| Crystal | Space group | System | Functional | Remark | Result |
|---|---|---|---|---|---|
| O7Th2W2 | #227 | - | r2SCAN+U | - | mass per unit volume 10.38 g/cm3; energy above the convex hull of competing phases 193 meV per atom |
| Cu3GdO3 | #13 | - | r²SCAN | - | mass per unit volume 6.74 g/cm3; energy above the convex hull of competing phases 40 meV per atom; cohesive energy Ec 5.08 eV per atom |
| GaTiAsO6 | Pnc2 | - | r2SCAN+rVV10 | - | mass per unit volume 5.57 g/cm3; energy above the convex hull of competing phases 23 meV per atom; cohesive energy Ec 5.36 eV per atom |
| Be8Fe4Zr | #139 | - | r²SCAN | - | heat of formation 0.00 eV per atom |
| O3SnZr | #14 | - | r2SCAN+rVV10 | - | calculated smallest valence-to-conduction band separation at the same k-point 2.60 eV |
| NbVMn6 | Pm-3 | no spin | r²SCAN | - | average volume per atom 12.0 Å3/atom |
| chalcopyrite-ordered GaSb0.5As0.5(001) slab | - | - | r2SCAN+rVV10 | - | specific surface energy 0.96 J m⁻² |
| SrAg2Bi4 | P-3m1 | - | r²SCAN | - | average volume per atom 33.2 Å3/atom |
| Cu4MoO5 | C2/m | - | r²SCAN | - | average volume per atom 13.1 Å3/atom |
| Ca2NiSi3(010) slab | #69 | treated as non-magnetic | r²SCAN | - | work function 1.93 eV |
| AuNbSn2 | #51 | - | r²SCAN | - | heat of formation 0.08 eV per atom |
| Fe3N4Zn | #215 | - | r²SCAN | - | heat of formation -0.05 eV per atom |
| Cr2SeSI2 | P21/m | - | r2SCAN+rVV10 | the magnetic order is undecided | magnetic moment per atom 1.00 μB/atom |
| Cu6MgO8 | Fm-3m | - | r²SCAN | - | incompressibility 148 GPa |
| As7Rh3Zn9 | #1 | treated as non-magnetic | r2SCAN+rVV10 | - | average volume per atom 17.2 Å3/atom |
| Ag7Ti | #225 | double counting: fixed, bands: r2scan, kelvin: 600 | r2SCAN+DMFT at 600 K with a fixed double counting, paramagnetic | - | calculated paramagnetic-phase band gap from dynamical mean-field theory 0.0 eV; largest screened local moment along one axis from paramagnetic DMFT 1.71 μ_B; max. local √⟨m_z²⟩ (DMFT) 2.15 μ_B |